First-principles data

compound, case, method, remark, shortest bond length C-H [Å], longest bond length C-H [Å], bond length C-N [Å], height above the adsorbate-free surface's top heavy atom [Å]
α-cristobalite SiO2(101) slab terminated by 2.4 Me3SiO and 2.4 OH groups per nm² of surface, "C atom (in a molecule with no bond to the surface; bonded to 3 H and N; one of 6 alike) of intact adsorbed HfCp(NMe2)3, adsorption density 0.61 nm⁻²", r²SCAN+rVV10, one of several forms of this termination, 1.09, 1.10, 1.45, 3.5